First-principles data

r2SCAN+rVV10 predicts that orthorhombic Sc2CuTeO6 [Pnma] has a density of 4.94 g/cm³, an energy above competing phases of 61 meV/atom and a cohesive energy of 5.64 eV/atom.

r²SCAN predicts that monoclinic Ge3MoN3 [P2_1/c] has a density of 6.30 g/cm³, an energy above competing phases of 76 meV/atom, a cohesive energy of 4.70 eV/atom and a states at Fermi level of 0.11 per eV per atom.